Simulation summary

PBEsol gives randomly placed Ag atoms on Rh sites in Rh (space group Fm-3m) (2.9 per 100 lattice sites) a typical nearest-neighbour Ag–Ag separation of 4.18 Å, a typical d$_{NN}$(Ag→Rh) of 2.70 Å and a typical nearest-neighbour Rh–Rh separation of 2.65 Å.
rev-vdW-DF2 gives atomic boron incorporated interstitially just below the (100)-oriented Mo surface (1.3 B atoms/nm², lowest-energy site within 2.15 Å below the surface) (remark: this method missed its lab check on pure metals; a host atom moved far off its site; metastable, as a structure with a displaced host atom lies lower) a reaction energy ΔE for BH$_3$(g) → absorbed B + 3/2 H$_2$(g) (ΔE < 0 exothermic) of -0.74 eV and an energy relative to adsorbed B of 1.58 eV.
HSE06 gives O at an interstitial site in amorphous In-Ga-Zn oxide (In:Ga:Zn = 2:1:2 at. ratio) (remark: a learned potential made the glass; not checked against measurements; it may sooner change its charge at some sites; a lower hop is often missed) a standard deviation over sites of the lowest single-hop barrier (charge -2, the spare oxide ion moves on) of 0.25 eV.
r²SCAN on r²SCAN+rVV10 geometries predicts that a C atom (in a molecule with no bond to the surface; bonded to H, 2 C and Ru; C-C 1.41 to 1.42 Å, C-Ru 2.21 Å; one of 6 alike) of intact adsorbed (benzene)(1,3-cyclohexadiene)ruthenium on hydroxylated α-Al$_2$O$_3$(0001) surface with 15.3 bridging OH groups per nm² (adsorbate coverage of 0.73 per nm²) has an initial-state Bader charge of C (no core hole) of -0.11 e, an atoms-in-molecules (AIM) charge on C with the core vacancy present and its charge counted of -1.25 e, an adsorbate's uptake of Bader electrons in response to core ionisation (overstates the charge transfer) of 0.05 and a spread of initial-state C 1s binding-energy shifts over like sites (maximum minus minimum) of 0.20 eV.
HSE06 gives In replacing Hf (In$_\text{Hf}$) in o-HfO$_2$ (space group Pca2$_1$) (M$_{tot}$ = 2 μ_B at q = +1, M$_{tot}$ = 1 μ_B at q = 0) (remark: the same atoms are lower as another defect) a mass-weighted structural difference ΔQ = (Σ m$_i$ ΔR_i²)^½ between charge states +1 and 0 of 3.18 amu^½ Å and a max. atomic displacement, +1/0 of 0.15 Å.
G0W0@ωB97X-D3(BJ)//ωB97X-D3(BJ) predicts that gaseous Al(CH2Ph)Cl2 (name: (benzyl)dichloroaluminium) (remark: not checked against measurements) has an IE of occupied level 20, numbered from the top with degenerate levels merged of 23.7 eV, an IE of occupied level 21, numbered from the top with degenerate levels merged of 24.4 eV, an IE of occupied level 22, numbered from the top with degenerate levels merged of 25.0 eV and an IE of occupied level 23, numbered from the top with degenerate levels merged of 26.7 eV.
BEEF-vdW on rev-vdW-DF2 geometries predicts that an ordered monolayer of the carboxylic acid C13H10O2 (R-COOH → RCOO* + H*, R = biphenyl-4-yl, H* on a surface anion) on clean wurtzite ZnO(10-10) slab (areal density 2.39 nm⁻², 2-molecule supercell) (remark: not checked against measurements) has a monolayer formation energy per molecule from the uncoated substrate and the vapor (negative values favorable) of -2.61 eV.
PBEsol on HSE06 geometries predicts that Hf replacing La adjacent to H in an interstitial position (Hf$_\text{La}$–H$_\text{i}$) in hexagonal La$_2$O$_3$ (charge -1, spin 1/2, about Cs symmetry, nucleus: La with 7 O at 2.39 to 2.93 Å, with the most spin, mean of 2 alike) (remark: hardly checked against measurements for such a metal; a lower, rearranged state exists; the cell is far too small for this state; the orbital term is left out, and may be large; the isotropic part lacks core polarization) has an A$_{iso}$(¹³⁹La) of 21.9 MHz and a ¹³⁹La dipolar hyperfine term A$_{dip}$ (A∥ = A$_{iso}$ + 2A_dip) of 8.57 MHz.
r²SCAN predicts that ZrO$_2$ (polar orthorhombic, No. 29) doped with Al and V on 3.12% and 3.12% of the cation sites respectively (fully relaxed, one Zr$_{30}$AlVO$_{64}$ SQS, uniform switching through the tetragonal P4_2/nmc structure) (remark: not checked against measurements) has a ferroelectric switching barrier of 18.6 meV per formula unit, an energy of the polarization-reversed state with respect to the starting state, for a fixed dopant arrangement of 3.2 meV per formula unit and a half the switched polarization along c of 43.1 μC/cm².
PBEsol predicts that the band of the Si-O stretch of OH bonded to Hf and Si (one mode per cell) at the reacting site after the step O-HfCl3* + HCOOH → O-HfCl2(O2CH)* + HCl (earlier: HfCl4 binds at O-H and loses Cl as HCl) on α-cristobalite SiO2(101) with 4.9 single silanols per nm² (1.6 nm² cell) (remark: not checked against measurements; another conformer than in r2SCAN+rVV10; the product may have lower forms) has an infrared band strength per cell for out-of-plane polarisation of 40 km/mol.
PBEsol ΔSCF on r²SCAN+rVV10 geometries gives an N atom (bonded to 2 H and C, and to Ir of the surface) of intact adsorbed tBuNH2 on bare Ir(111) (coverage 0.98 per nm²) (remark: not checked against measurements) a core-level N 1s binding-energy shift (relative to N bonded to 2 H and C in gaseous tBuNH2, after adding the adsorbate-free surface's work function) of 0.61 eV.
LAK on r²SCAN geometries gives an O atom (bonded to 2 In and 2 Ga; 2.78 Å from the defect) at an O vacancy (charge +2; the missing O was bonded to 2 Ga and 1 Zn; nearest metals Zn at 2.1 Å, Ga at 2.4 Å, Zn at 2.9 Å, Ga at 2.9 Å and In at 3.1 Å) in a-InGaZnO$_4$ (remark: such values missed their lab check; a learned potential made the glass; the sign means little, as η is near 1) a ¹⁷O C_Q of -3.31 MHz.